C jump along Si(1+)-Si(1+)-O at the SiO₂/Si(111) interface (model A, entry 16: Si-Si distance 2.30 Å, Si-O-Si angle 135°); PET-MAD (a learned potential); reaction energy ΔE for the diffusion step: 1.12 eV; migration energy: 1.90 eV
Si diffusion step along Si⁰–Si³⁺–O in SiO₂/Si(001) interface model A (entry 1, d(Si–Si) = 2.39 Å, ∠Si–O–Si = 118°) at strain ε = +2.4%; PET-MAD (a learned potential); reaction energy ΔE for the diffusion step: 1.29 eV; migration energy: 1.29 eV